[rVV10] PbSe, sheet: ionization energy = 4.64 eV
[GGA-PBEsol] HfS2, sheet: ionization energy = 6.29 eV
[GGA-PBE] ZnCaCl4, sheet, fixed CaCdCl4 cell: ionization energy = 7.77 eV
[GGA-PBEsol] ordered GeS1.5Se0.5, sheet (remark: doubtful): ionization energy = 5.79 eV